Simulation summary

At the transition-state theory with Eckart tunneling on ωB97M-V//ωB97X-D3(BJ) level, the gas-phase reaction Hf(CH3)2Cp2 + SiH3NHSiH3 → Hf(N(SiH3)2)(CH3)2Cp + CpH (second reactant: a molecular model of an imide bridge; surface modeled: silicon nitride) (remark: not checked against measurements) shows a log10 k_HPL at 100 °C (k in cm³/molecule/s) of -34.4, a log10 k_HPL at 200 °C (k in cm³/molecule/s) of -30.7, a log10 k_HPL at 300 °C (k in cm³/molecule/s) of -28.1 and a log10 k_HPL at 400 °C (k in cm³/molecule/s) of -26.3.

At the transition-state theory with Eckart tunneling on PW6B95-D3(BJ)//ωB97X-D3(BJ) level, MoO2F2 + SiH2Cl2 → MoH(O)2F + SiHCl2F (gas-phase ligand exchange) (remark: not checked against measurements) shows a log10 k_HPL at 100 °C (k in cm³/molecule/s) of -23.5, a log10 k_HPL at 200 °C (k in cm³/molecule/s) of -21.7, a log10 k_HPL at 300 °C (k in cm³/molecule/s) of -20.6 and a log10 k_HPL at 400 °C (k in cm³/molecule/s) of -19.7.